| crystal | system | theory | remark | log10 of the rate constant of crossing the barrier in s⁻¹ (from the adsorbed state, 25 °C) | log10 of the rate constant of crossing the barrier in s⁻¹ (from the adsorbed state, 250 °C) | log10 of the rate constant of crossing the barrier in s⁻¹ (from the adsorbed state, 600 °C) |
|---|---|---|---|---|---|---|
| a-SiO2 slab carrying 1.4 free OH per nm² of surface | etch step (*O)2Si(OH)2 + H2O(g) + H2O(g) → (*O)Si(OH)3 + *OH + H2O(g) (H2O breaking the Si-O back bond, with a second H2O as the proton's relay; once the site has reacted with 1 H2O), at the Si that starts bonded to O at 1.61, O at 1.62, O at 1.63 and O at 1.63 Å, whose 1.63 Å bond breaks, 1.45 nm² cell | transition-state theory on HSE06-D3(BJ)//r2SCAN+rVV10 | r2SCAN+rVV10 missed its lab check on barriers; one patch of a glass that a learned potential made; one site of one small amorphous model; the barrier may be largely the molecule's release from another site; the products lie above the transition state; the surface is metastable, as it has a lower form | -4.3 | 3.3 | 7.5 |